Calculated properties

Al(Me-amd)(CH3) adsorbed on Al/Co-terminated CoAl(110), Me-amd: N,N'-dimethylacetamidinate; r²SCAN+rVV10//rev-vdW-DF2 (remark: the same calculation in rev-vdW-DF2 missed its lab check; the slab's lower magnetic state isn't used); E_form using solid Al and CH4, NH3 and H2 gases as references 2.52 eV
SiClOCH(CH2N(CH3)2)(CH3) adsorbed on Ni/Si-terminated NiSi(010) (axes b < a < c); rev-vdW-DF2 (remark: this method missed its lab check; some starts fell apart, so it may be short-lived); formation energy (against CH4(g), NH3(g), H2O(g), SiH4(g), HCl(g) and H2(g)) 0.95 eV
interstitial F in non-crystalline In-Ga oxide of metal ratio In:Ga = 1:5, site occupied as fluoride at defect charge -1, F shared by two Ga cations 1.93 and 1.99 Å away, electron chemical potential at the CBM, ½F2 reference state; HSE (remark: a learned potential made the glass; not checked against measurements; one site in one model); formation energy at charge -1 -3.53 eV
CH2CH2CHC* on Ir(211); r²SCAN+rVV10//rev-vdW-DF2 (remark: the same calculation in rev-vdW-DF2 missed its lab check); formation energy referenced to gas-phase CH4 and H2 2.82 eV
Ru(cyclo[CCHCHCHCH]) adsorbed on Ru/Si-terminated CsCl-type RuSi(110); optB88-vdW//rev-vdW-DF2 (remark: the same calculation in rev-vdW-DF2 missed its lab check); energy of formation from Ru(s), CH4(g) and H2(g) 6.29 eV
Al(acac)(CH3) on the Mo(111) surface, acac: acetylacetonate; rev-vdW-DF2 (remark: this method missed its lab check); E_form using solid Al and CH4, H2O and H2 gases as references 0.88 eV
Rh(CH2CHCHCH2)Cp adsorbed on Rh(211) precovered with 11.2 H per nm², 1.78 nm² cell; rev-vdW-DF2 (remark: this method missed its lab check on clean surfaces); formation energy (against Rh(CH2CHCHCH2)Cp(g)) -2.84 eV
atomic C adsorbed on Ru(10-15) precovered with 14.8 O per nm², 1.35 nm² cell; rev-vdW-DF2 (remark: this method missed its lab check on clean surfaces; the surface itself rearranges; the layer rearranges into a higher form than its reference, and a lower one may exist; the search may have missed a lower arrangement of the layer); formation energy referenced to gas-phase CH4 and H2 2.24 eV; shift in adsorption energy vs. the clean surface (positive if weaker) 1.21 eV
N on O's site in amorphous In-Ga-Zn oxide (In:Ga:Zn = 1:1:2), at an O site originally bonded to In at 2.04 Å, Zn at 2.07 Å, Zn at 2.10 Å, In at 2.17 Å, Fermi level at the conduction band minimum, against ½N2 and ½O2; HISS (remark: a learned potential made the glass; not checked against measurements, and a related check on crystals missed; a single hole may be bound too weakly; one site in one model); formation energy at charge 0 4.67 eV
Si-terminated MoSi2(10-11) slab (hexagonal bulk structure) with SiH2Br adsorbed; rev-vdW-DF2 (remark: this method missed its lab check; some starts fell apart, so it may be short-lived); formation energy w.r.t. SiH4(g) + HBr(g) + H2(g) -1.54 eV
tmm adsorbed on Cu(111), tmm: trimethylenemethane; optB88-vdW//rev-vdW-DF2 (remark: the same calculation in rev-vdW-DF2 missed its lab check); formation energy referenced to gas-phase CH4 and H2 3.98 eV
a-InGaZnO (In:Ga:Zn = 5:1:6) with one O atom replaced by F, oxygen position formerly bound to gallium (1.87 Å) and zinc (2.02, 2.10, 2.14 Å), electron chemical potential at the CBM, atomic references ½F2 and ½O2; DD-PBE0 (remark: a learned potential made the glass; not checked against measurements; one site in one model; may include the glass's own relaxation); formation energy at charge +1 -1.10 eV; formation energy at charge -1 -0.23 eV
CH2CHC on Si-terminated TiSi(210) (b < c < a setting); r²SCAN+rVV10//rev-vdW-DF2 (remark: the same calculation in rev-vdW-DF2 missed its lab check); formation energy referenced to gas-phase CH4 and H2 3.41 eV
interstitial Cl in non-crystalline Ga-Zn oxide of metal ratio Ga:Zn = 1:5, three-coordinate chloride site when q = -1, r(Zn–Cl) = 2.37, 2.41 and 2.81 Å, E_C − E_F = 0, ½Cl2 reference state; DD-PBE0 (remark: a learned potential made the glass; not checked against measurements; one site in one model); formation energy at charge -1 -1.75 eV
SiN adsorbed on Al-terminated θ-CuAl2(001); r²SCAN+rVV10//rev-vdW-DF2 (remark: the same calculation in rev-vdW-DF2 missed its lab check); formation energy w.r.t. NH3(g) + SiH4(g) + H2(g) -0.10 eV
O interstitial defect in amorphous InGaZnO4, at a site where it rests at charge 0 as a peroxide ion, with O bonded to Ga at 1.91 Å, Ga at 2.08 Å, and O bonded to Zn at 2.00 Å, In at 2.17 Å, Fermi level at the conduction band minimum, against ½O2; HSE (remark: a learned potential made the glass; not checked against measurements, and a related check on crystals missed; one site in one model); formation energy at charge 0 1.07 eV